| compound | space group | method | remark | result |
|---|---|---|---|---|
| BaIrNiZn | R3m, #160 | DFT (r2SCAN) | - | density of states within about 0.4 eV of the Fermi level 0.605 states/eV per atom |
| ordered NaTa₀.₅Nb₀.₅Se₁.₅Te₀.₅ | Cm, #8 | DFT (r2SCAN) | doubtful | electron effective mass 0.52 m_e |